DFT results

Task: estimate the optB88-vdW result for Mo substituting for W in Hf2Ta2WC5 [R-3m] (1 in 4).
Answer: density of states within about 0.4 eV of the Fermi energy 0.290 states/eV per atom

Q: What does HSE06 give for Zn_Co (6-fold site) in Al₅Co₂ [P6₃/mmc, No. 194] (1 in 8)?
A: The density of states within about 0.4 eV of the Fermi energy is 0.242 states/eV per atom.

Task: estimate the r2SCAN+D3(BJ) result for a 2D sheet of Mo₂WNb₂S₁₀ [Cm, No. 8] (1 layer).
Answer: cleaving energy 0.49 J m-2

Q: What does PBEsol give for the Al₅CuPtSr(010) surface [Imm2, No. 44] (10.9 Å film)?
A: The density of states within about 0.2 eV of the Fermi energy is 0.379 states/eV per atom.

Q: What does PBEsol+U give for the AlB2-type gadolinium diboride(11-20) surface (8.2 Å film)?
A: The calculated energy band gap is 0.00 eV.

Task: estimate the r2SCAN result for the (11-20) surface of Mg2NiSi [P63/mmc] (6.1 Å film).
Answer: mean nearest-neighbor separation 2.521 Å, slab thickness between the outermost nuclei 4.737 Å and shortest interatomic contact 2.259 Å

Q: What does SevenNet-l3i5 (machine-learned potential) give for the Co₅Rh₂(11-20) surface [R-3m, No. 166] (6.4 Å film)?
A: The surface energy γ is 2.40 J m-2.

Task: estimate the PET-OMAD-S+D3(BJ) (machine-learned potential) result for CaMn2O8 [P-3m1].
Answer: cell volume per atom 14.1 Å^3/atom

Task: estimate the r2SCAN result for Rh2MoWO10 [Pmm2] (remark: doubtful).
Answer: magnetic moment per atom 0.10 Bohr magnetons per atom

Q: What does LDA give for the (100) surface of Cu7GaSi2 [I4/mmm] (4.0 Å film) (remark: doubtful: it includes the strain energy of another functional's geometry)?
A: The surface energy γ is 1.22 J m-2.

Task: estimate the PBEsol result for the CoIr₂Ru(100) surface [I4/mmm, No. 139] (7.5 Å film) (remark: doubtful: the cells may be in different spin or electronic states, so their differences needn't come from the stated change).
Answer: spin polarization near E_F -7.15 % and highest spin magnetic moment among all atomic sites 1.471 Bohr magnetons

Q: What does PET-OMat-S (machine-learned potential) give for the (110) surface of V2MoMn [Fm-3m] (4.2 Å film)?
A: The surface energy γ is 2.64 J m-2.

Q: What does rVV10+U give for Cu_Zn in lithium niobate-type zinc metagermanate (1 in 8)?
A: The net spin magnetisation per cell is 0.998 Bohr magnetons and the highest spin magnetic moment among all atomic sites is 0.592 Bohr magnetons.

Task: estimate the r2SCAN+D4 result for the tristrontium aluminate(101) surface [I4/mmm, No. 139] (3.7 Å film).
Answer: electron affinity 1.83 eV

Q: What does PBEsol give for AlWMo₃Nb [Cm, No. 8]?
A: The density of states within about 0.4 eV of the Fermi energy is 0.717 states/eV per atom and the alloy formation enthalpy from the C2/m parent compounds Mo₄WAl and Nb₄WAl is -5.045 meV/atom.

Task: estimate the GFN1-xTB (tight binding) result for Nb₃PS₆ [P2₁/m, No. 11].
Answer: calculated energy band gap 0.00 eV

Q: What does PBEsol give for Cd substituting for Y in Y2BiO2 [I4/mmm] (25% Cd)?
A: The density of states within about 0.4 eV of the Fermi energy is 0.232 states/eV per atom.

Task: estimate the HSE06 result for the ZnCuPtTa(110) surface [F-43m, No. 216] (17.4 Å film).
Answer: density of states within about 0.2 eV of the Fermi energy 0.383 states/eV per atom

Q: What does PBEsol give for the Sn₄Co(010) surface [Ccce, No. 68] (5.7 Å film)?
A: The work function φ is 4.15 eV.

Task: estimate the LDA+U result for NdTe3 [Cmcm] (remark: doubtful: the run may have ended in a false, metastable or unconverged electronic or spin state).
Answer: density of states within about 0.2 eV of the Fermi energy 1.371 states/eV per atom, spin polarization near E_F 62.44 % and highest spin magnetic moment among all atomic sites 3.243 Bohr magnetons

Q: What does r2SCAN give for the WTa₂Ge₆(001) surface [C222, No. 21] (20.1 Å film)?
A: The mean nearest-neighbor separation is 2.588 Å, the slab thickness between the outermost nuclei is 18.31 Å and the shortest interatomic contact is 2.517 Å.

Task: estimate the r2SCAN result for Mg15Sb [P-6m2].
Answer: density of states within about 0.4 eV of the Fermi energy 0.374 states/eV per atom

Q: What does r2SCAN give for Sb substituting for Hg in Mg2HgS3 [Fdd2] (1 in 4)?
A: The substitutional energy is 1.64 eV.

Q: What does r2SCAN+D3(BJ) give for a 2D sheet of AgNbTaS₄ [P3m1, No. 156] (2 layers) (remark: doubtful)?
A: The work function φ is 5.96 eV.

Task: estimate the HSE06 result for the (100) surface of TiNiGe2 [P4/nmm] (5.5 Å film).
Answer: work function φ 4.54 eV

Q: What does r2SCAN give for neutral V_Te (site 2 of 5) in ordered Cd₀.₂Hg₀.₆Zn₀.₂Te [Cm, No. 8] (30-atom cell, from the pure elements)?
A: The E_form is 1.28 eV.

Q: What does HSEsol give for the AlIn₃N₃P(010) surface [Cm, No. 8] (10.7 Å film)?
A: The ionization energy is 4.86 eV.

Task: estimate the PBEsol result for the Mn₂Ca₂P₂N(010) surface [C2/m, No. 12] (7.4 Å film).
Answer: work function φ 3.96 eV

Task: estimate the BEEF-vdW result for the CuLaBaS₃(010) surface [P2₁/m, No. 11] (8.1 Å film).
Answer: ionization energy 4.51 eV

Task: estimate the HSE06 result for P_S (3-fold site) in HfCuTlS₃ [Cmcm, No. 63] (1 in 18) (remark: doubtful: it includes the strain energy of another functional's geometry).
Answer: substitutional energy 2.62 eV

Task: estimate the SevenNet-l3i5 (machine-learned potential) result for the ZnPdRhY(110) surface [F-43m, No. 216] (4.5 Å film).
Answer: surface energy γ 0.72 J m-2

Q: What does PBEsol give for neutral P_Al (site 2 of 3) in Al₃Ga₃PAs₅ [P1, No. 1] (24-atom cell, from the pure elements)?
A: The E_form is 2.44 eV.